DFT results

DFT (PBEsol) run on gray arsenic [R-3m, no. 166], Sn_As center, on 1 of 32 sublattice sites finished: substitution energy = 0.0 eV
DFT-LDA run on ZrSeTe, Bi_Te center in a sheet, in-plane strain εxx = εyy = -2%, 25% Bi finished: density of electronic states g(E) within roughly 0.4 eV on either side of the Fermi level = 0.398 states/eV per atom
DFT (PBEsol) run on HfGe2 [Cmcm], (001) surface, 5.6 Å film finished: E_surf = 1.5 J/m²
SCAN run on aluminum gallium arsenide AlGa3As4 [Cm, no. 8] (remark: doubtful: it includes the strain energy of another functional's geometry) finished: E_f = -0.4 eV atom⁻¹
PET-MAD-S 1.6+D3(BJ) (machine-learned potential) run on zirconium tin selenide ZrSnSe4 [P-3m1, no. 164], neutral Sn_Zr center, 24-site supercell, all Δμ = 0 relative to the elemental phases finished: formation energy E_f = 3.7 eV
DFT (PBEsol) run on Ni3Ga4 [C2/m], (001) surface, 4.6 Å film finished: average nearest-neighbor distance = 2.373 Å, film thickness t from the outermost nuclear positions = 2.789 Å, closest atom–atom distance = 2.354 Å
DFT (PBEsol) run on titanium molybdenum silicide Ti3MoSi4 [Pmmm, no. 47], Nb_Mo center, ε_biaxial = -1.5%, strain plane (010) in the ordered-cell basis, doping level 1/4 finished: cell length a = 3.440 Å, b = 4.412 Å, length of lattice vector c = 7.399 Å, average distance from the dopant site to its 12 nearest neighbors = 2.758 Å, relative change in volume per atom = 0.266 %
PET-OMat-S (machine-learned potential) run on aluminum indium phosphide Al3InP4 [P-43m, no. 215], neutral In_P center, 32-site supercell, all Δμ = 0 relative to the elemental phases finished: formation energy E_f = 3.5 eV
rSCAN run on lanthanum ruthenium silicide LaRu2Si2 [I4/mmm, no. 139], neutral V_Ru center, 25 atoms per supercell finished: density of electronic states g(E) within roughly 0.4 eV on either side of the Fermi level = 0.523 states/eV per atom
PBE0 run on InGaAl2Se6 [R3] finished: calculated max. energy gap near EF = 1.784 eV, calculated HOMO-LUMO gap = 1.784 eV
DFT-LDA run on Au3In [Pmmn], (100) surface, 4.7 Å film finished: density of electronic states g(E) within roughly 0.2 eV on either side of the Fermi level = 0.382 states/eV per atom
PBE0 run on barium tin titanium oxide Ba2SnTiO6 [Fm-3m, no. 225] finished: calculated max. energy gap near EF = 4.840 eV, calculated HOMO-LUMO gap = 4.840 eV
DFT (PBEsol) run on magnesium zinc oxide Mg3ZnO4 [Pm, no. 6], neutral V_O center (site 2 of 4), 32-site supercell, all Δμ = 0 relative to the elemental phases finished: formation energy E_f = 5.4 eV
r2SCAN meta-GGA run on nickel germanide (NiGe), (100) thin film, ca. 8 Å thick, outermost germanium exchanged for silicon (remark: doubtful) finished: density of electronic states g(E) within roughly 0.2 eV on either side of the Fermi level = 0.547 states/eV per atom
DFT-LDA run on full-Heusler MnNi2Sb(110) surface, 6.3 Å slab (remark: doubtful: it includes the strain energy of another functional's geometry) finished: E_surf = 1.5 J/m²
DFT (PBEsol) run on hafnium titanium silicide HfTiSi4 [Amm2, no. 38], neutral V_Ti center, 30 atoms per supercell finished: density of electronic states g(E) within roughly 0.4 eV on either side of the Fermi level = 0.247 states/eV per atom